1. amorphous Si3N4 surface with 4.3 NH2 nm⁻² and 4.3 NH nm⁻², bis(acetylacetonato)dioxomolybdenum adsorbed on a full inhibitor layer of acetylacetone (enol) (bound by Hacac + NH2* → C5H7O2* + NH3; 3.4 per nm²), less one molecule per cell,, 1.16 nm² slab cell, gas phase at 10 Pa: transition-state theory on HSE06-D3(BJ)//r2SCAN+rVV10 (remark: not checked against measurements; crowded by its periodic images; one patch of a glass that a learned potential made; the slab has a lower form; with estimated vibrations) log₁₀ of the equilibrium fractional surface coverage of the undissociated molecule at 250 °C, reactions excluded -4.5
2. a-SiO2 (4.1 OH/nm²), RuO4 adsorbed on a full inhibitor layer of butylphosphonic acid (bound by BuPO3H2 + OH* → PC4H10O3* + H2O; 3.4 per nm²), less one molecule per cell,, 1.45 nm² slab cell, gas phase at 10 Pa: transition-state theory on rev-vdW-DF2//r2SCAN+rVV10 (remark: not checked against measurements; one patch of a glass that a learned potential made; the slab has a lower form; with estimated vibrations) log₁₀ of the equilibrium fractional surface coverage of the undissociated molecule at 250 °C, reactions excluded -7.9
3. Cu2O(100) with a bridging OH density of 5.6 nm⁻², as a model of the native oxide on Cu, MoCl5 adsorbed, 1.43 nm² slab cell, gas phase at 10 Pa: transition-state theory on r2SCAN+rVV10 (remark: not checked against measurements; an electron probably moves on adsorption; includes a rearrangement of the surface) log₁₀ of the equilibrium fractional surface coverage of the undissociated molecule at 250 °C, reactions excluded 0.0
4. bare W(110) surface, MoCl5 adsorbed on a full inhibitor layer of hexanethiol (bound by HexSH → C6H13S* + ½ H2; 6.1 per nm²), 1.48 nm² slab cell, gas phase at 10 Pa: transition-state theory on rev-vdW-DF2//r2SCAN+rVV10 (remark: not checked against measurements; each molecule is taken to wait as the bound ion; the adsorbed precursor is ionized, so this holds only at about one per cell; with estimated vibrations) log₁₀ of the equilibrium fractional surface coverage of the undissociated molecule at 400 °C, reactions excluded -5.6
5. bare Ru(0001) surface, HfCl4 adsorbed on a full inhibitor layer of pivalic acid (bound by tBuCOOH → C5H9O2* + ½ H2; 3.8 per nm²), less one molecule per cell,, 1.57 nm² slab cell, gas phase at 10 Pa: transition-state theory on rev-vdW-DF2//r2SCAN+rVV10 (remark: not checked against measurements; it binds more strongly between the inhibitors; with estimated vibrations) log₁₀ of the equilibrium fractional surface coverage of the undissociated molecule at 250 °C, reactions excluded -9.1
6. a-Al2O3 (7.2 OH/nm²), MoO2Cl2 adsorbed on a full inhibitor layer of dichlorodimethylsilane (bound by SiMe2Cl2 + H* → SiC2H6Cl* + HCl; 3.6 per nm²), less one molecule per cell,, 1.11 nm² slab cell, gas phase at 10 Pa: transition-state theory on r2SCAN+rVV10 (remark: not checked against measurements; one patch of a glass that a learned potential made; the slab has a lower form; with estimated vibrations) log₁₀ of the equilibrium fractional surface coverage of the undissociated molecule at 400 °C, reactions excluded -8.5
7. clean TiN(100) surface, MoCl5 adsorbed on a full inhibitor layer of benzenethiol (bound by PhSH → C6H5S* + ½ H2; 2.8 per nm²), less one molecule per cell,, 1.78 nm² slab cell, gas phase at 10 Pa: transition-state theory on optB88-vdW//r2SCAN+rVV10 (remark: not checked against measurements; the inhibitors move aside, over an unknown barrier; with estimated vibrations) log₁₀ of the equilibrium fractional surface coverage of the undissociated molecule at 400 °C, reactions excluded 0.0
8. amorphous HfO2 with 6.7 OH per nm², carrying the product of O-H* + RuO4 → O-RuO3(OH)*, H2 adsorbed, 1.19 nm² cell, gas at 10 Pa: transition-state theory on optB88-vdW//r2SCAN+rVV10 (remark: not checked against measurements; one patch of a glass that a learned potential made) log₁₀ of the equilibrium fractional surface coverage of the undissociated molecule at 250 °C, reactions excluded -6.9